compound; space group; case; functional; result
Nb3Sn8; C2/c; (001) surface; r²SCAN+rVV10; surface energy per unit area 1.17 J m-2
Sr2BiF; P4/mmm, #123; -; r²SCAN+rVV10; ΔH_f -2.23 eV per atom
LaPt2Si; Cmcm, #63; -; r²SCAN; magnetic moment per atom 0.00 μB/atom
Ce2ReN3; Immm; (101) surface; r²SCAN+rVV10; WF 2.48 eV
NaSr8N4I5; P-3m1; Te on I's site; the study of a defect (r²SCAN+rVV10, along one configuration coordinate); HR factor of the defect 10.2
indium arsenate; P21/c, #14; -; r²SCAN+rVV10; theoretical band gap E_g 1.40 eV
Ti contact to GaP(110) with 3 monolayers of interfacial AlP; -; -; our DFT code (PBE); "midgap state density (log10) 13.04 per eV and cm²; work per unit area to separate the interface into two free surfaces 2.14 J m-2; slope parameter S 0.12"
NaLiPtSb; F-43m, #216; (110) surface; r²SCAN+rVV10; WF 3.08 eV
Tl3SeBr; Cmc21, #36; -; r²SCAN; cell volume per atom 35.7 Å3/atom
C11H9O10; P-3, #147; -; r²SCAN; cell volume per atom 12.1 Å3/atom
Na2Eu2Ir; P-3m1, #164; -; r²SCAN+rVV10; "density 5.00 g/cm3; decomposition energy ΔE_d (compound minus competing phases) 145 meV atom⁻¹; cohesive energy E_c 3.04 eV per atom; total density of states (TDOS) at E_F 1.08 per eV per atom"
Ca6TeO6(O2)3; R-3, #148; -; r²SCAN; ΔH_f -2.30 eV per atom
KBaAg5Al5; Amm2, #38; (011) surface; RPBE; "ΔE‡(NH3* dissociation, RPBE) 1.16 eV; activation barrier E_a for dissociating gaseous NH3 on the surface, calculated with the RPBE functional 0.85 eV; dissociative chemisorption energy of NH3 with fragments on neighbouring sites at the RPBE level -0.45 eV; RPBE transition-state energy for NH3 dissociation 0.85 eV; adsorption energy of intact NH3 (RPBE) -0.31 eV"
HfCoGa5; P4/mmm; -; GGA-PBE; magnetic moment per atom 0.00 μB/atom
C: diamond with 1 Si added and 2 C removed, structure 92ff8c; -; -; our DFT code (PBEsol); E_rel (start = 0) -5.17 eV
ThRhAs; P63/mmc, #194; -; r²SCAN; theoretical band gap E_g 0.00 eV
Pd/Ru(0001); -; -; VASP (RPBE); "d-band center ε_d -2.08 eV; min. ΔE_ex with the 2nd layer 1.00 eV; OH adsorption energy minus the scaling prediction -0.06 eV; η(ORR) 0.789 V; overpotential η of hydrogen evolution 0.01 V"
NdPt3Si; P4mm, #99; -; r²SCAN; "density 13.77 g/cm3; decomposition energy ΔE_d (compound minus competing phases) -39 meV atom⁻¹; total density of states (TDOS) at E_F 0.50 per eV per atom"
LaIrSb; Pnma, #62; (010) surface; r²SCAN+rVV10; surface energy per unit area 1.26 J m-2
MgPd3B; Pm-3m; (100) surface; r²SCAN; surface energy per unit area 1.19 J m-2
spinel HgAl2S4; -; -; PET-OMat, on slabs that it relaxed and DFT didn't; "area-weighted surface energy ⟨γ⟩ from the Wulff construction (MLIP-relaxed slabs, no DFT relaxation) 0.38 J m-2; fraction of the equilibrium crystal shape covered by its dominant {hkl} family, from slabs relaxed only with a machine-learning potential 94 %; flatness of the Wulff construction from ML-relaxed slabs without DFT relaxation 1; Wulff shape elongation (slabs relaxed with an MLIP only) 1; ECS sphericity from surface slabs optimised with an ML potential alone 0.96"
K5AlS4; I-4, #82; -; r²SCAN; magnetic moment per atom 0.00 μB/atom
CsRb2BN2; P42/mnm, #136; -; r²SCAN+rVV10; ΔH_f -0.54 eV per atom
BaBi2; Cmcm; (010) surface, another cut; r²SCAN+rVV10; surface energy per unit area 0.85 J m-2